Computed values

Calculations on the reaction 54 TiAl(s) + Ti(N(CH3)2)4(g) → 27 TiAl2(s) + 4 Ti2N(s) + 12 TiH2(s) + 8 TiC(s) with rev-vdW-DF2 (remark: this method missed its lab check, putting depositions too far uphill) yield an E_elec(products) − E_elec(reactants) of -36.38 eV, a free energy of reaction, ΔGr, at 200 °C and a partial pressure of 1 bar for each gas of -34.68 eV, a free energy of reaction, ΔGr, at 300 °C and a partial pressure of 1 bar for each gas of -33.91 eV and a free energy of reaction, ΔGr, at 400 °C and a partial pressure of 1 bar for each gas of -33.19 eV.
Calculations on IrAl(s) formation via IrF6(g) + 8 Al(CH3)2Cl(g) → IrAl(s) + 4 Al(CH3)Cl2(g) + 3 Al(CH3)F2(g) + 9 CH3(g) with optB88-vdW//rev-vdW-DF2 (remark: this method missed its lab check, putting depositions too far uphill) yield an E_elec(products) − E_elec(reactants) of 0.63 eV, a free energy of reaction, ΔGr, at 200 °C and a partial pressure of 1 bar for each gas of -4.64 eV, a free energy of reaction, ΔGr, at 300 °C and a partial pressure of 1 bar for each gas of -5.57 eV and a free energy of reaction, ΔGr, at 400 °C and a partial pressure of 1 bar for each gas of -6.50 eV.
With RPBE//rev-vdW-DF2, we obtain for the reaction Mo((CH3)3CN)2Cl2(g) + 3 H2(g) → Mo(s) + 2 CH3CN(g) + 4 CH4(g) + 2 HCl(g) (remark: this method missed its lab check, putting depositions too far uphill) an E_elec(products) − E_elec(reactants) of 0.14 eV, a free energy of reaction, ΔGr, at 200 °C and a partial pressure of 1 bar for each gas of -2.99 eV, a free energy of reaction, ΔGr, at 300 °C and a partial pressure of 1 bar for each gas of -3.62 eV and a free energy of reaction, ΔGr, at 400 °C and a partial pressure of 1 bar for each gas of -4.24 eV.
With RPBE//rev-vdW-DF2, we obtain for the reaction 3 AlH3(N(CH3)3)(g) + Ni(CH2CHCH2)2(g) → NiAl3(s) + 3 N(CH3)3(g) + 2 CH3CHCH2(g) + 7/2 H2(g) (remark: this method missed its lab check, putting depositions too far uphill) an E_elec(products) − E_elec(reactants) of -3.89 eV, a free energy of reaction, ΔGr, at 200 °C and a partial pressure of 1 bar for each gas of -6.62 eV, a free energy of reaction, ΔGr, at 300 °C and a partial pressure of 1 bar for each gas of -7.19 eV and a free energy of reaction, ΔGr, at 400 °C and a partial pressure of 1 bar for each gas of -7.76 eV.
Calculations on the reaction 2 Al(CH3)2Cl(g) + 1/3 [CuI]3(g) → Cu(s) + Al(CH3)2I(g) + Al(CH3)Cl2(g) + CH3(g) with RPBE//rev-vdW-DF2 (remark: this method missed its lab check, putting depositions too far uphill) yield an E_elec(products) − E_elec(reactants) of 1.16 eV, a free energy of reaction, ΔGr, at 200 °C and a partial pressure of 1 bar for each gas of 0.72 eV, a free energy of reaction, ΔGr, at 300 °C and a partial pressure of 1 bar for each gas of 0.64 eV and a free energy of reaction, ΔGr, at 400 °C and a partial pressure of 1 bar for each gas of 0.57 eV.
With optB88-vdW//rev-vdW-DF2, we obtain for the reaction RuCp2(g) + 10 O2(g) → Ru(s) + 10 CO2(g) + 5 H2(g) (remark: this method missed its lab check, putting depositions too far uphill) an E_elec(products) − E_elec(reactants) of -40.96 eV, a free energy of reaction, ΔGr, at 200 °C and a partial pressure of 1 bar for each gas of -43.59 eV, a free energy of reaction, ΔGr, at 300 °C and a partial pressure of 1 bar for each gas of -44.02 eV and a free energy of reaction, ΔGr, at 400 °C and a partial pressure of 1 bar for each gas of -44.48 eV.
With RPBE//rev-vdW-DF2, we obtain for the reaction 2 TaI5(g) + 11 Al(CH3)3(g) → Ta2Al(s) + 10 Al(CH3)2I(g) + 13 CH3(g) (remark: this method missed its lab check, putting depositions too far uphill) an E_elec(products) − E_elec(reactants) of 16.71 eV, a free energy of reaction, ΔGr, at 200 °C and a partial pressure of 1 bar for each gas of 8.72 eV, a free energy of reaction, ΔGr, at 300 °C and a partial pressure of 1 bar for each gas of 7.27 eV and a free energy of reaction, ΔGr, at 400 °C and a partial pressure of 1 bar for each gas of 5.85 eV.
With RPBE//rev-vdW-DF2, we obtain for the reaction IrCl(CO)3(g) + 1/2 SiH(CH3)3(g) → Ir(s) + 1/2 SiCl(CH3)3(g) + 3 CO(g) + 1/2 HCl(g) (remark: this method missed its lab check, putting depositions too far uphill) an E_elec(products) − E_elec(reactants) of 1.59 eV, a free energy of reaction, ΔGr, at 200 °C and a partial pressure of 1 bar for each gas of -0.16 eV, a free energy of reaction, ΔGr, at 300 °C and a partial pressure of 1 bar for each gas of -0.49 eV and a free energy of reaction, ΔGr, at 400 °C and a partial pressure of 1 bar for each gas of -0.81 eV.
With RPBE//rev-vdW-DF2, we obtain for the reaction MoO2Br2(g) + 5 SiH2I2(g) → MoSi2(s) + SiBr2(g) + 2 SiO(g) + 5 H2(g) + 5 I2(g) (remark: this method missed its lab check, putting depositions too far uphill) an E_elec(products) − E_elec(reactants) of 8.55 eV, a free energy of reaction, ΔGr, at 200 °C and a partial pressure of 1 bar for each gas of 4.41 eV, a free energy of reaction, ΔGr, at 300 °C and a partial pressure of 1 bar for each gas of 3.63 eV and a free energy of reaction, ΔGr, at 400 °C and a partial pressure of 1 bar for each gas of 2.84 eV.
With optB88-vdW//rev-vdW-DF2, we obtain for the reaction TiSi2(s) + SiH3N(CH3)2(g) → 2 SiC(s) + TiN(s) + Si(s) + 9/2 H2(g) (remark: not checked against measurements) an E_elec(products) − E_elec(reactants) of -2.63 eV, a free energy of reaction, ΔGr, at 200 °C and a partial pressure of 1 bar for each gas of -4.92 eV, a free energy of reaction, ΔGr, at 300 °C and a partial pressure of 1 bar for each gas of -5.25 eV and a free energy of reaction, ΔGr, at 400 °C and a partial pressure of 1 bar for each gas of -5.58 eV.
With RPBE//rev-vdW-DF2, we obtain for the reaction 3 Ir(Me-amd)(CO)2(g) + 10 SiH2I2(g) → Ir3Si5(s) + 5 SiI4(g) + 3 CH3CHNCH3(g) + 3 CH2NH(g) + 6 CO(g) + 17/2 H2(g) (Me-amd: N,N'-dimethylacetamidinate) (remark: this method missed its lab check, putting depositions too far uphill) an E_elec(products) − E_elec(reactants) of 1.86 eV, a free energy of reaction, ΔGr, at 200 °C and a partial pressure of 1 bar for each gas of -5.59 eV, a free energy of reaction, ΔGr, at 300 °C and a partial pressure of 1 bar for each gas of -6.98 eV and a free energy of reaction, ΔGr, at 400 °C and a partial pressure of 1 bar for each gas of -8.38 eV.
With rev-vdW-DF2, we obtain for the reaction 3 RhCl(PF3)2(g) + 11 SiH3Cl(g) → Rh3Si4(s) + 6 PF3(g) + 7 SiCl2(g) + 33/2 H2(g) (remark: this method missed its lab check, putting depositions too far uphill) an E_elec(products) − E_elec(reactants) of 0.93 eV, a free energy of reaction, ΔGr, at 200 °C and a partial pressure of 1 bar for each gas of -9.42 eV, a free energy of reaction, ΔGr, at 300 °C and a partial pressure of 1 bar for each gas of -11.32 eV and a free energy of reaction, ΔGr, at 400 °C and a partial pressure of 1 bar for each gas of -13.23 eV.
Calculations on the reaction Ni(PF3)4(g) + 2 SiH4(g) → NiSi2(s) + 4 PF3(g) + 4 H2(g) with rev-vdW-DF2 (remark: this method missed its lab check, putting depositions too far uphill) yield an E_elec(products) − E_elec(reactants) of 0.47 eV, a free energy of reaction, ΔGr, at 200 °C and a partial pressure of 1 bar for each gas of -3.07 eV, a free energy of reaction, ΔGr, at 300 °C and a partial pressure of 1 bar for each gas of -3.73 eV and a free energy of reaction, ΔGr, at 400 °C and a partial pressure of 1 bar for each gas of -4.39 eV.
Calculations on the reaction Co(acac)2(g) + 2 SiH2I2(g) → CoSi2(s) + 2 CH3CCH(g) + 2 HCHO(g) + 2 CO(g) + H2(g) + 4 HI(g) (acac: acetylacetonate) with RPBE//rev-vdW-DF2 (remark: this method missed its lab check, putting depositions too far uphill) yield an E_elec(products) − E_elec(reactants) of 8.25 eV, a free energy of reaction, ΔGr, at 200 °C and a partial pressure of 1 bar for each gas of 1.69 eV, a free energy of reaction, ΔGr, at 300 °C and a partial pressure of 1 bar for each gas of 0.51 eV and a free energy of reaction, ΔGr, at 400 °C and a partial pressure of 1 bar for each gas of -0.66 eV.
Calculations on the reaction 3/2 RhSi(s) + Rh(C2H4)2Cp(g) → 1/2 Rh5Si3(s) + 23/4 C(s) + 13/4 CH4(g) with r2SCAN+rVV10//rev-vdW-DF2 (remark: this method missed its lab check, putting depositions too far uphill) yield an E_elec(products) − E_elec(reactants) of -5.41 eV, a free energy of reaction, ΔGr, at 200 °C and a partial pressure of 1 bar for each gas of -6.74 eV, a free energy of reaction, ΔGr, at 300 °C and a partial pressure of 1 bar for each gas of -7.00 eV and a free energy of reaction, ΔGr, at 400 °C and a partial pressure of 1 bar for each gas of -7.24 eV.
With optB88-vdW//rev-vdW-DF2, we obtain for the reaction NbCl5(g) + 13/2 SiH3Cl(g) → NbSi2(s) + 5/4 SiCl4(g) + 13/4 SiH2Cl2(g) + 13/2 H2(g) (remark: this method missed its lab check, putting depositions too far uphill) an E_elec(products) − E_elec(reactants) of -2.06 eV, a free energy of reaction, ΔGr, at 200 °C and a partial pressure of 1 bar for each gas of -3.65 eV, a free energy of reaction, ΔGr, at 300 °C and a partial pressure of 1 bar for each gas of -3.95 eV and a free energy of reaction, ΔGr, at 400 °C and a partial pressure of 1 bar for each gas of -4.25 eV.